Computed values

crystal & space group & system & functional & remark & result \\
\hline
amorphous InGaZnO$_4$ generated with a cooling rate of 3 K/ps & - & O atom (bonded to 1 In, 1 Ga and 1 Zn; 3.05 Å from the defect) at an O vacancy with one H 2.4 Å away (charge -1; as H on metal; the missing O was bonded to 2 Ga and 1 Zn; the metals nearest to the vacant site are Zn at 1.4 Å, Ga at 1.4 Å, Ga at 2.0 Å, Zn at 3.4 Å and Zn at 3.7 Å) & HSE06 on r²SCAN geometries & such values missed their lab check; a learned potential made the glass; it may ionize in a larger cell; metals trap two of the electrons, and in HSE06 such forms are almost never as stable as charge +1 & oxygen-17 quadrupolar coupling C_Q 3.57 MHz \\
reaction [In(H$_2$O)$_6$]³⁺ + C$_5$H$_8$NO$_2$⁻ ⇌ [In(C$_5$H$_8$NO$_2$)(H$_2$O)$_4$]²⁺ + 2 H$_2$O in aqueous solution & - & ligand, in any protonation state: L-prolinate & PBE0-D3(BJ)/SMD//B3LYP-D4 with no outer waters & the same calculation in ωB97M-V/SMD missed its lab check; the method's mean absolute error on like measurements is 10.0 log units & log stability constant (log₁₀ K) at 25 °C 20.0 \\
α-cristobalite SiO$_2$(101) surface with 4.9 single silanol groups per nm² & - & band of the bend of CH bonded to two C (the 5th highest in wavenumber of 8 such; one mode per cell) at the reacting site after the step O-H* + SiPh(OMe)3 → O-SiPh(OMe)2* + MeOH, simulation cell of 1.6 nm² & rev-vdW-DF2 & not checked against measurements; the product may have lower forms & surface-normal component of the infrared intensity per cell 0.0 km/mol \\
4H-silicon carbide & P6$_3$mc, No. 186 & platinum interstitial, 4H polytype, charge +1, spin 1/2, about C1 symmetry, nucleus: Si with 3 C at 1.79 to 2.03 Å and 1 Pt at 2.14 Å, 2.95 Å from the atom with the most spin & r²SCAN on HSE06 geometries & the isotropic part lacks core polarization & Fermi-contact hyperfine coupling a for silicon-29 -46.9 MHz; ²⁹Si dipolar hyperfine coupling T (A∥ = a$_{iso}$ + 2T) -2.92 MHz \\